| crystal | case | theory | remark | result |
|---|---|---|---|---|
| amorphous oxide of Ga and Zn in the atomic ratio 1:2 | Ga atom (with a share of the trapped electrons; neighbours O at 1.88, 1.88 and 1.96 Å; nearest metal Zn at 2.37 Å; 1.71 Å from the defect) at an O vacancy (charge 0; the missing O was bonded to 1 Ga and 3 Zn; nearest metals Zn at 1.4 Å, Ga at 1.7 Å, Zn at 2.5 Å, Zn at 2.7 Å and Zn at 2.8 Å) | HSE06 ΔSCF on r2SCAN geometries | not checked against measurements; a learned potential made the glass | Ga 2p core-level binding energy shift relative to the Ga average in the defect-free film -0.62 eV |
| BH3(ads) → BH2(ads) + H(ads) on acetylacetonate-covered Ir(111) (1.9 ligands/nm²) | 1.61 nm² cell, acac: acetylacetonate | rev-vdW-DF2 | this method missed its lab check on clean surfaces' barriers; the saddle is mainly another motion than the bond's breaking; further bonds break past the saddle | forward activation barrier from the adsorbed reactant 0.04 eV; reverse reaction barrier with respect to separately adsorbed products 0.04 eV |
| corundum (Al2O3) | hydrogen–zinc complex (H(i)–Zn(Al)), charge +1, spin 1/2, about C1 symmetry, nucleus: O with 3 Al at 1.87 to 1.90 Å and 1 Zn at 2.23 Å, 2.63 Å from the atom with the most spin | DD-PBE0 on HSE06 geometries | - | isotropic hyperfine parameter a for ¹⁷O -7.11 MHz; ¹⁷O dipolar hyperfine coupling T (A∥ = a_iso + 2T) -5.93 MHz; quadrupolar coupling constant χ of oxygen-17 2.90 MHz; atomic spin population (Voronoi partitioning) 0.032 electrons |
| vacant N site near the boundary between SiO2 and GaN(1-100) | 1.7 Å from interface 1 on the GaN side, site with 4 Ga neighbors | TASK | one site in one model; shallow levels aren't counted; the defect moves or rebonds away from this site | equilibrium defect charge state across the full band gap of GaN 1 e |
| polar o-Hf0.5Zr0.5O2 with 6.25% of the cations replaced by Sr and 3.12% of the O sites left vacant as compensation | film orientation (001), biaxial strain +2%, alloy model: one Hf15Zr15Sr2O62 SQS, domain state: single, tensor axes: 1 = long axis, 3 = P direction from the fluorite reference | r2SCAN+rVV10 | not checked against measurements | e33 -1.98 C m⁻²; e31 -2.49 C m⁻²; e32 -2.14 C m⁻²; e15 -0.64 C m⁻²; e24 0.34 C m⁻² |
| bare Pt(111) substrate | ordered monolayer of the carboxylic acid C12H24O2 (R-COOH → RCOO* + ½ H2, R = undecyl), 4.28 molecules/nm², 2 per cell | rev-vdW-DF2 | this kind of calculation missed its lab check | SAM thickness (uncoated surface's top atom to molecules' top atom, H atoms excluded) 13.5 Å |
| bare anatase TiO2(101) | ordered monolayer of the phosphonic acid C12H24F3O3P (R-PO(OH)2 → RPO3H* + H*, R = 12,12,12-trifluorododecyl, H* on a surface anion) | rev-vdW-DF2 | not checked against measurements; a small difference, which magnifies errors | grafting energy per additional molecule between grafting densities of 2.58 and 3.45 nm⁻² (negative = favourable) -2.8 eV |
| non-crystalline Al2O3 layer over a non-crystalline InGa3Zn2O8 underlayer | O atom (bonded to 1 S at 1.67 Å and 2 Al at 1.93 to 1.99 Å; bonded to the added S; 0.1 Å into the amorphous InGa3Zn2O8 from the interface) at an O vacancy with added S (charge +2; 1.4 Å into the amorphous InGa3Zn2O8 from the interface) in a stack | HSE06 ΔSCF | atoms' shifts narrowly missed their lab check; one small model of the interface; includes a wider rearrangement of the stack; an unsure alignment; atoms move off their sites | ΔBE(O 1s) vs. the interior mean of defect-free amorphous InGa3Zn2O8 2.04 eV |